First-principles data

formula, symmetry, theory, result, lab value
rhombohedral Rb2Au3Sb, "R3m, No. 160", PBE, calculated density 6.98 g cm⁻³; signed distance to the hull of all other phases (positive above) 51 meV atom⁻¹; cohesive energy of the solid 2.57 eV atom⁻¹, -
rock salt TiN, "Fm-3m, No. 225", r²SCAN, calculated density 5.42 g cm⁻³; cohesive energy of the solid 6.68 eV atom⁻¹; density of states at the Fermi level 0.407 per eV per atom, "density = 5.43 g/cm³ (theoretical density), cohesive energy = 6.6 eV per atom (NaCl type)"
Ba2ZnH6, Fm-3m, LDA, calculated density 5.02 g cm⁻³, -
orthorhombic Ti3Mo4B8C2, "Immm, No. 71", r²SCAN, calculated density 6.67 g cm⁻³; signed distance to the hull of all other phases (positive above) 50 meV atom⁻¹; cohesive energy of the solid 6.67 eV atom⁻¹; density of states at the Fermi level 0.21 per eV per atom, -
monoclinic BiSbCl4, "P21, No. 4", r2SCAN+rVV10, calculated density 4.48 g cm⁻³; signed distance to the hull of all other phases (positive above) 121 meV atom⁻¹; cohesive energy of the solid 2.70 eV atom⁻¹, -
cubic LuRhPtSn, "F-43m, No. 216", r²SCAN, calculated density 13.62 g cm⁻³; signed distance to the hull of all other phases (positive above) 98 meV atom⁻¹; cohesive energy of the solid 5.55 eV atom⁻¹; density of states at the Fermi level 0.53 per eV per atom, -
rhombohedral MgAl2Te4, "R-3m, No. 166", optB86b-vdW, calculated density 4.51 g cm⁻³; signed distance to the hull of all other phases (positive above) 28 meV atom⁻¹, -
orthorhombic TiP2OS6, "Fdd2, No. 43", r²SCAN, calculated density 1.77 g cm⁻³; signed distance to the hull of all other phases (positive above) 28 meV atom⁻¹; cohesive energy of the solid 4.10 eV atom⁻¹, -
monoclinic Be2PtSe3, "Cc, No. 9", r²SCAN, calculated density 6.70 g cm⁻³; signed distance to the hull of all other phases (positive above) 270 meV atom⁻¹; cohesive energy of the solid 3.97 eV atom⁻¹; density of states at the Fermi level 0.17 per eV per atom, -
Sn2(SO4)F2, P2, r2SCAN+rVV10, calculated density 4.53 g cm⁻³; cohesive energy of the solid 4.33 eV atom⁻¹, -
trigonal Al4As2O9, "P-3c1, No. 165", r²SCAN, calculated density 3.83 g cm⁻³; signed distance to the hull of all other phases (positive above) 26 meV atom⁻¹; cohesive energy of the solid 5.66 eV atom⁻¹, -
WC-type HfS, -, r²SCAN, calculated density 10.22 g cm⁻³; signed distance to the hull of all other phases (positive above) -154 meV atom⁻¹; density of states at the Fermi level 0.05 per eV per atom, -
trigonal CaZnGaSiP, "P3m1, No. 156", r²SCAN, calculated density 3.89 g cm⁻³; cohesive energy of the solid 3.43 eV atom⁻¹, -
orthorhombic LuPdZn, "Pnma, No. 62", r2SCAN+rVV10, calculated density 10.55 g cm⁻³; signed distance to the hull of all other phases (positive above) -50 meV atom⁻¹; cohesive energy of the solid 4.34 eV atom⁻¹; density of states at the Fermi level 0.39 per eV per atom, -
rock salt LuBi, -, r2SCAN+rVV10, calculated density 10.87 g cm⁻³; signed distance to the hull of all other phases (positive above) -300 meV atom⁻¹; cohesive energy of the solid 4.50 eV atom⁻¹; density of states at the Fermi level 0.11 per eV per atom, -
orthorhombic SiO2, "Cmc21, No. 36", r2SCAN+rVV10, calculated density 1.99 g cm⁻³; signed distance to the hull of all other phases (positive above) 31 meV atom⁻¹; cohesive energy of the solid 6.53 eV atom⁻¹, "SiO2 (amorphous, fused quartz): density = 2200 kg/m³ (298 K); SiO2 (α-tridymite): cohesive energy = 6.3675 eV per atom (0 K)"
Hf2S3, C2/m, r²SCAN, calculated density 7.61 g cm⁻³; signed distance to the hull of all other phases (positive above) 5 meV atom⁻¹; cohesive energy of the solid 6.08 eV atom⁻¹; density of states at the Fermi level 0.40 per eV per atom, -
cubic YMgPt2, "Fm-3m, No. 225", r²SCAN, calculated density 11.17 g cm⁻³; signed distance to the hull of all other phases (positive above) 73 meV atom⁻¹; cohesive energy of the solid 5.36 eV atom⁻¹; density of states at the Fermi level 0.46 per eV per atom, -
β-As2Te3, -, r2SCAN+D4, calculated density 6.20 g cm⁻³, "As2Te3 (monoclinic, C2/m): density = 6 g/cm³ (single crystal, 293 K)"
cubic La3SiBr3, "Pm-3m, No. 221", r2SCAN+rVV10, calculated density 5.05 g cm⁻³; signed distance to the hull of all other phases (positive above) 63 meV atom⁻¹; cohesive energy of the solid 4.79 eV atom⁻¹; density of states at the Fermi level 0.40 per eV per atom, -
monoclinic NaSbF4, "P2/c, No. 13", r²SCAN, calculated density 3.47 g cm⁻³; signed distance to the hull of all other phases (positive above) 62 meV atom⁻¹; cohesive energy of the solid 3.82 eV atom⁻¹, "NaSbF4 (P21/c): density = 3.85 g/cm³ (calculated from measured unit cell, X-ray cell)"
rhombohedral AuScS2, "R-3m, No. 166", r²SCAN, calculated density 5.59 g cm⁻³; signed distance to the hull of all other phases (positive above) 24 meV atom⁻¹; cohesive energy of the solid 4.73 eV atom⁻¹, -
monoclinic RaAc2Te3S3, "P21/m, No. 11", r2SCAN+rVV10, calculated density 7.02 g cm⁻³; signed distance to the hull of all other phases (positive above) -11 meV atom⁻¹; cohesive energy of the solid 4.80 eV atom⁻¹; density of states at the Fermi level 0.12 per eV per atom, -
tetragonal Tl4GeO4, "I41/a, No. 88", r²SCAN, calculated density 7.63 g cm⁻³; cohesive energy of the solid 3.73 eV atom⁻¹, -